Computed values

rVV10 gives a substitutional antimony impurity at the tellurium site in ordered ZnSe0.75Te0.25 (space group Pmm2) (1 in 4) a substitution energy of 1.30 eV.
vdW-DF3-opt1 predicts that Si substituting for In in InGaAl2O6 (space group R3m) (1 in 4) (remark: doubtful) has a substitution energy of -1.60 eV.
SOGGA predicts that a substitutional tantalum impurity at the molybdenum site in Nb2MoSi2 (space group P4/mbm) (1 in 6) has a substitution energy of -0.41 eV.
DFT (PBEsol) gives a substitutional tin impurity at the gallium site (site 5 of 6) in In2Ga6P7As (space group R3m) (1 in 18) a substitution energy of 1.47 eV.
hybrid DFT (HSE06) predicts that a substitutional copper impurity at the aluminum site (3-fold site) in Mg3FeAl9Si5 (space group P-62m) (1 in 18) (remark: doubtful: it includes the strain energy of another functional's geometry) has a substitution energy of 0.27 eV.
DFT (PBEsol) gives a substitutional lithium impurity at the cadmium site in Cs3CdCl5 (space group I4/mcm) (1 in 4) a substitution energy of 0.55 eV.
DFT (r2SCAN) predicts that a substitutional manganese impurity at the iron site in Zr5FeSb3 (space group P6_3/mcm) (1 in 4) (remark: doubtful) has a substitution energy of 0.30 eV.
DFT (r2SCAN) gives Si substituting for Ga (next to 1 P and 3 Sb) in Ga4Al2P3Sb3 (space group Pm) (1 in 8) (remark: doubtful) a substitution energy of 1.20 eV.
DFT (LDA) predicts that a substitutional arsenic impurity at the tin site in YZnSn (space group P6_3/mmc) (1 in 12) (remark: doubtful: it includes the strain energy of another functional's geometry) has a substitution energy of -0.33 eV.
DFT (LDA) gives a substitutional indium impurity at the aluminum site (site 2 of 3) in MoAl5 (space group P6_322) (1 in 30) (remark: doubtful: it includes the strain energy of another functional's geometry) a substitution energy of 1.07 eV.
MACE-MPA-0 (machine-learned potential) predicts that a substitutional iridium impurity at the osmium site in CsRb2OsO4 (space group I-4m2) (1 in 4) has a substitution energy of 0.84 eV.
SevenNet-0+D3(BJ) (machine-learned potential) gives a substitutional bromine impurity at the tellurium site (6-fold site) in sulphotsumoite (Bi3Te2S) (1 in 12) a substitution energy of -0.73 eV.
MACE-MPA-0 (machine-learned potential) gives a substitutional cadmium impurity at the aluminum site (12-fold site) in IrCuAl2 (space group Cmme) (1 in 24) a substitution energy of 2.18 eV.
PET-MAD-S 1.6 (machine-learned potential) predicts that a substitutional germanium impurity at the gallium site (site 3 of 3) in ordered In0.625Ga0.375Sb (space group P1) (1 in 6) has a substitution energy of 0.86 eV.
r²SCAN+D3(BJ) gives a substitutional titanium impurity at the tantalum site in Ba3Ta2O8 (space group R-3m) (1 in 4) a substitution energy of 2.45 eV.
MACE-MPA-0 (machine-learned potential) gives a substitutional titanium impurity at the niobium site in HfNbCS (space group P-6m2) (1 in 8) a substitution energy of -0.87 eV.